DFT results

Crystal; Space group; Case; Method; Remark; Result
sodium hydride (NaH); Fm-3m, No. 225; +1% biaxial strain in the (001) plane; PBE+D3(BJ); -; "energy difference ΔE with respect to the unstrained lattice 0.491 meV/atom; ⟨σ_∥⟩ (tension positive) 0.578 GPa"
HgZnAl6; P4/mmm, No. 123; +2.4% biaxial strain in the (110) plane, other dimensions held; PET-OMat-S (machine-learned potential); -; "energy difference ΔE with respect to the unstrained lattice 8.222 meV/atom; ⟨σ_∥⟩ (tension positive) 2.912 GPa"
ScTi4TaGa8; C2/m, No. 12; -2% uniaxial strain along [001]; PET-MAD-S 1.6 (machine-learned potential); -; "energy difference ΔE with respect to the unstrained lattice 3.112 meV/atom; uniaxial normal stress (compression negative) -3.076 GPa"
Ge3Si; P-4m2, No. 115; +4.5% shear strain between [100] and [001]; DFT (PBE); -; "energy difference ΔE with respect to the unstrained lattice 8.642 meV/atom; stress in shear 2.647 GPa"
Y2O2Se; P-3m1; -2% uniaxial strain along [0001]; SevenNet-l3i5 (machine-learned potential); -; "energy difference ΔE with respect to the unstrained lattice 3.046 meV/atom; uniaxial normal stress (compression negative) -2.743 GPa"
Cs2O6IBr; Cm, No. 8; -1% biaxial strain in the (001) plane; revPBE+D3(BJ); -; "energy difference ΔE with respect to the unstrained lattice 0.418 meV/atom; ⟨σ_∥⟩ (tension positive) -0.353 GPa"
Nb2WMo; Pmm2, No. 25; -1% biaxial strain in the (001) plane; MACE-MPA-0 (machine-learned potential); -; "energy difference ΔE with respect to the unstrained lattice 3.756 meV/atom; ⟨σ_∥⟩ (tension positive) -3.634 GPa"
Ta4Nb3C7; R3m, No. 160; +2% biaxial strain in the (0001) plane; PET-OMat-S (machine-learned potential); -; "energy difference ΔE with respect to the unstrained lattice 13.70 meV/atom; ⟨σ_∥⟩ (tension positive) 9.668 GPa"
potassium hexachlorostannate (K2SnCl6); Fm-3m, No. 225; -1.2% uniaxial strain along [110]; PW91; -; "energy difference ΔE with respect to the unstrained lattice 0.312 meV/atom; uniaxial normal stress (compression negative) -0.197 GPa"
Mo3Sb7; Im-3m; +1.5% uniaxial strain along [111]; PET-OMAD-S (machine-learned potential); -; "energy difference ΔE with respect to the unstrained lattice 2.499 meV/atom; uniaxial normal stress (compression negative) 2.454 GPa"
rutile titanium dioxide; P4_2/mnm, No. 136; +1% biaxial strain in the (001) plane, other dimensions held; DFT (PBEsol); -; "energy difference ΔE with respect to the unstrained lattice 2.937 meV/atom; ⟨σ_∥⟩ (tension positive) 4.434 GPa"
hexagonal PtPb; -; +1% biaxial strain in the (10-10) plane, other dimensions held; PET-MAD-S 1.6 (machine-learned potential); -; "energy difference ΔE with respect to the unstrained lattice 2.912 meV/atom; ⟨σ_∥⟩ (tension positive) 2.071 GPa"
Pb5Se2Te3; C2/m, No. 12; -1% biaxial strain in the (001) plane; GFN1-xTB (tight binding); -; "energy difference ΔE with respect to the unstrained lattice 3.292 meV/atom; ⟨σ_∥⟩ (tension positive) -1.896 GPa"
thorutite (thorium titanate); -; +3% uniaxial strain along [001], other dimensions held; SevenNet-l3i5 (machine-learned potential); -; "energy difference ΔE with respect to the unstrained lattice 8.728 meV/atom; uniaxial normal stress (compression negative) 6.759 GPa"
Al4SbAs3; P-43m, No. 215; +0.75% biaxial strain in the (001) plane; PET-MAD-S 1.6 (machine-learned potential); -; "energy difference ΔE with respect to the unstrained lattice 0.705 meV/atom; ⟨σ_∥⟩ (tension positive) 0.657 GPa"
Ni4GeSi3; Pm, No. 6; +1.6% biaxial strain in the (001) plane, other dimensions held; GFN1-xTB (tight binding); doubtful: it relaxed to a cell whose proportions differ from the given one's by over 8%; "energy difference ΔE with respect to the unstrained lattice 4.833 meV/atom; ⟨σ_∥⟩ (tension positive) 3.197 GPa"